crystal, symmetry, system, functional, result
Sc₄Co₂PdZn, R3̄m, ferromagnetic order, vdW-DF2, magnetic moment 0.05 μB per atom
KAu₂As, Cmcm, -, r2SCAN meta-GGA, electron effective mass m* 0.20 m_0
Ti₃SeTe₅, P3m1, shear strain of +4.5% between the [11̄00] and [112̄0] directions, HSE06+D3(BJ), computed VBM–CBM gap 0.00 eV
TaW₃Cu₂, Cmmm, uniaxial strain ∥ [010]: -1.5%, r²SCAN+SOC, computed VBM–CBM gap 0.00 eV